Calculated properties

| Compound | Space group | Method | Remark | E_mix (ref. InGaPAs and InAlPAs, both P3m1) [meV/atom] |
|---|---|---|---|---|
| In3Al2GaP3As3 | P31m, No. 157 | HSE06 hybrid DFT | doubtful: it includes the strain energy of another functional's geometry | 0.004 |